argutite (GeO2), germanium–oxygen divacancy (Vac_Ge–Vac_O), charge -1, spin 1/2, about Cs symmetry, nucleus: Ge with 6 O at 1.87 to 1.95 Å, 3.36 Å from the atom with the most spin
functional: PBEsol on HSE06 geometries
remark: the isotropic part lacks core polarization
a_iso(⁷³Ge): 1.05 MHz
anisotropic ⁷³Ge hyperfine coupling constant b (A∥ = a + 2b): -0.04 MHz

diamond-cubic Ge, divacancy (Vac_Ge–Vac_Ge), at the measured lattice, charge -2, spin 1, about C2h symmetry, nucleus: Ge with 3 Ge at 2.48 to 2.52 Å, with the most spin, mean of 4 alike
functional: HSE06
remark: the ground state is unsure; probably depends on the cell's size; the isotropic part lacks core polarization
a_iso(⁷³Ge): -61.4 MHz
anisotropic ⁷³Ge hyperfine coupling constant b (A∥ = a + 2b): -3.13 MHz

monoclinic Ga2O3, Ge–vacancy defect pair (Ge_Ga–Vac_Ga), charge -1, spin 1/2, on the Ga site with 4 O at a mean 1.84 Å and the Ga site with 4 O at a mean 1.84 Å, about Cs symmetry, nucleus: Ge with 6 O at 1.84 to 1.95 Å, part of the defect, 3.82 Å from the atom with the most spin
functional: HSE06
remark: this charge is never the stable one; the isotropic part lacks core polarization
a_iso(⁷³Ge): 0.24 MHz
anisotropic ⁷³Ge hyperfine coupling constant b (A∥ = a + 2b): -0.05 MHz

zinc-blende SiGe in F-43m, interstitial F, an ordered alloy, charge 0, spin 1/2, about Cs symmetry, nucleus: Ge with 4 Si at 2.38 to 2.41 Å, 3.27 Å from the atom with the most spin, mean of 2 alike
functional: r2SCAN on HSE06 geometries
remark: this charge is never the stable one; the isotropic part lacks core polarization
a_iso(⁷³Ge): -15.4 MHz
anisotropic ⁷³Ge hyperfine coupling constant b (A∥ = a + 2b): 0.36 MHz

alpha-quartz SiO2 in P3221, Ge on Si's site next to N on O's site, charge +1, spin 1, about C1 symmetry, nucleus: Ge with 3 O at 1.70 to 1.71 Å and 1 N at 1.90 Å, part of the defect, 1.9 Å from the atom with the most spin
functional: r2SCAN on HSE06 geometries
remark: the isotropic part lacks core polarization
a_iso(⁷³Ge): 10.6 MHz
anisotropic ⁷³Ge hyperfine coupling constant b (A∥ = a + 2b): 0.51 MHz

diamond cubic Si in No. 227, Ge–C defect pair (Ge_Si–C_i), charge -1, spin 1/2, about Cs symmetry, nucleus: Ge with 4 Si at 2.41 to 2.47 Å, part of the defect, 3.97 Å from the atom with the most spin
functional: DD-PBE0 on HSE06 geometries
remark: the isotropic part lacks core polarization
a_iso(⁷³Ge): -0.13 MHz
anisotropic ⁷³Ge hyperfine coupling constant b (A∥ = a + 2b): 0.03 MHz

bixbyite In2O3, Ge–N defect pair (Ge_In–N_O), charge +3, spin 1/2, on the In site with 6 O at a mean 2.19 Å, about C1 symmetry, nucleus: Ge with 4 O at 1.84 to 1.93 Å and 1 N at 1.87 Å, part of the defect, 1.87 Å from the atom with the most spin
functional: r2SCAN on HSE06 geometries
remark: the isotropic part lacks core polarization
a_iso(⁷³Ge): 21.0 MHz
anisotropic ⁷³Ge hyperfine coupling constant b (A∥ = a + 2b): 0.57 MHz

4H-SiC, Ge–H defect pair (Ge_Si–H_i), 4H polytype, charge 0, spin 1/2, on the quasi-cubic site of Si, about Cs symmetry, nucleus: Ge with 4 C at 1.95 to 1.96 Å, part of the defect, 2.5 Å from the atom with the most spin
functional: DD-PBE0 on HSE06 geometries
remark: this charge is never the stable one; the isotropic part lacks core polarization
a_iso(⁷³Ge): -5.90 MHz
anisotropic ⁷³Ge hyperfine coupling constant b (A∥ = a + 2b): -0.40 MHz

β-Si3N4 in P63/m, Ge on N's site, charge -2, spin 1/2, on the N site with 3 Si at a mean 1.74 Å, about Cs symmetry, nucleus: Ge with 3 Si at 2.19 to 2.22 Å, part of the defect, 2.19 Å from the atom with the most spin
functional: PBEsol on HSE06 geometries
remark: this charge is never the stable one; the isotropic part lacks core polarization
a_iso(⁷³Ge): 1.55 MHz
anisotropic ⁷³Ge hyperfine coupling constant b (A∥ = a + 2b): 0.13 MHz